Computed values

Q: What does DFT (PBEsol) give for SrPb₂Te₃ (No. 71)?
A: The volume is 34.5 Å³ per atom.

Task: estimate the HSE06 hybrid DFT result for Zr₄In₂AlGa (No. 65) (-1% equibiaxial strain in (001)).
Answer: volume 20.1 Å³ per atom